With r2SCAN, we obtain for a defect pair of a germanium substitutional on yttrium and a silicon substitutional on yttrium in cubic yttrium(III) oxide (charge 0, C1 symmetry, local vibrational mode: the 2nd highest of 4, mainly a stretch of O-Si) a mode kinetic energy fraction on O at 1.68 Å from the defect's Si of 0.63, a kinetic energy distribution (KED) fraction for the Si atom in the defect of 0.31 and an angle between ⟨111⟩ and the displacement of the defect Si atom of 5 degrees. With r2SCAN, we obtain for N on O's site next to Sc on Hf's site in HfZrO4 (Pc) (polar orthorhombic phase, Hf and Zr in alternate (001) planes, charge +2, at a 3-fold site of O, C1 symmetry, local vibrational mode: the only one) a kinetic energy distribution (KED) fraction for the N atom in the defect of 0.65, a mode kinetic energy fraction on O at 1.46 Å from the defect's N of 0.20 and a mode kinetic energy fraction on O at 1.47 Å from the defect's N of 0.14. Calculations on Si on Ga's site next to interstitial F in wurtzite GaN (P63mc) (charge 0, Cs symmetry, local vibrational mode: the 5th highest of 10 found about its light atoms, mostly of atoms other than the defect's Si and F) with r2SCAN (remark: further local modes may be missing; may lie within the host's longitudinal optical band) yield a mode kinetic energy fraction on N at 2.34 Å from the defect's F of 0.23, a kinetic energy distribution (KED) fraction for the more strongly contributing of 2 N atoms located 1.83 Å from the defect Si of 0.19, a mode kinetic energy fraction on N at 2.33 Å from the defect's F of 0.16, a fractional contribution to the mode's kinetic energy from the smaller contributor of 2 nitrogen atoms 1.83 Å from the defect's silicon of 0.08 and a kinetic energy distribution (KED) fraction for the Si atom in the defect of 0.07. Calculations on a defect pair of a carbon substitutional on phosphorus and a silicon substitutional on indium in zinc-blende indium(III) phosphide (charge 0, C3v symmetry, local vibrational mode: the 5th highest of 6 found about its light atoms, in a phonon gap) with r2SCAN (remark: further local modes may be missing) yield a proportion of the vibrational mode's kinetic energy carried by an In neighbour 2.31 Å away from the C of the defect (2nd greatest share of 3 such neighbours) of 0.03, a KE(In)/KE(mode) for In at 2.31 Å from defect C (3rd highest ratio of 3 such atoms) of 0.03 and an angle between ⟨111⟩ and the displacement of the defect Si atom of 5 degrees.